Calculated properties

r2SCAN run on zirconium aluminum germanide (ZrAl2Ge) in I-4m2, No. 119 finished: calculated density = 5.30 g/cm3, formation energy with respect to competing phases = 60 meV/atom, energy of cohesion = 4.64 eV per atom, D(E_F) = 0.18 per eV per atom
r2SCAN+U run on O3-sodium cobalt oxide in R-3m, No. 166, nonmagnetic calculation finished: calculated density = 5.08 g/cm3
r2SCAN run on lanthanum nickel germanide (LaNiGe3) in I4mm, No. 107 finished: calculated density = 7.36 g/cm3, formation energy with respect to competing phases = 12 meV/atom, energy of cohesion = 4.67 eV per atom, D(E_F) = 0.22 per eV per atom
r2SCAN+U run on bismuth iron oxide (Bi3FeO7) in P21, No. 4 finished: calculated density = 8.61 g/cm3, formation energy with respect to competing phases = 63 meV/atom
r2SCAN run on Ba3AlP3 in Cmce finished: calculated density = 4.11 g/cm3, formation energy with respect to competing phases = -38 meV/atom, energy of cohesion = 4.08 eV per atom
r2SCAN run on cesium gold germanide (Cs3AuGe4) in Pmmn, No. 59 finished: calculated density = 5.00 g/cm3, formation energy with respect to competing phases = -54 meV/atom, energy of cohesion = 2.96 eV per atom
r2SCAN run on Ba2H3I in P-3m1, No. 164 finished: calculated density = 4.71 g/cm3, formation energy with respect to competing phases = -13 meV/atom, energy of cohesion = 3.11 eV per atom
r2SCAN+rVV10 run on intermetallic CsLi2Bi in Pmmn, No. 59 finished: calculated density = 4.48 g/cm3, formation energy with respect to competing phases = -22 meV/atom, energy of cohesion = 2.26 eV per atom
r2SCAN run on zinc iridium fluoride (ZnIrF6) in R-3, No. 148 finished: calculated density = 6.21 g/cm3, formation energy with respect to competing phases = -54 meV/atom, energy of cohesion = 3.75 eV per atom
r2SCAN+U run on bismuth iron oxide (Bi2FeO6) in P321, No. 150 finished: calculated density = 8.14 g/cm3, formation energy with respect to competing phases = 42 meV/atom, D(E_F) = 0.19 per eV per atom
r2SCAN run on intermetallic Ti3Ir3Al2 in R3m, No. 160 finished: calculated density = 11.03 g/cm3, formation energy with respect to competing phases = 19 meV/atom, energy of cohesion = 6.29 eV per atom
r2SCAN+rVV10 run on SbTe in P-3m1 finished: calculated density = 6.39 g/cm3, energy of cohesion = 2.76 eV per atom, D(E_F) = 0.019 per eV per atom
r2SCAN run on magnesium platinum silicide (MgPt2Si2) in P4/nmm, No. 129 finished: calculated density = 9.66 g/cm3, formation energy with respect to competing phases = 112 meV/atom, energy of cohesion = 5.14 eV per atom, D(E_F) = 0.36 per eV per atom
r2SCAN run on GdNiSi2 in Cmcm finished: calculated density = 6.90 g/cm3, formation energy with respect to competing phases = -33 meV/atom, energy of cohesion = 5.35 eV per atom, D(E_F) = 0.35 per eV per atom
r2SCAN run on Cl2Na4O in I4/mmm, No. 139 finished: calculated density = 2.16 g/cm3, formation energy with respect to competing phases = 17 meV/atom, energy of cohesion = 3.16 eV per atom
r2SCAN run on intermetallic NiZnAl4 in I41/amd, No. 141 finished: calculated density = 4.01 g/cm3, formation energy with respect to competing phases = 9 meV/atom, energy of cohesion = 3.68 eV per atom, D(E_F) = 0.30 per eV per atom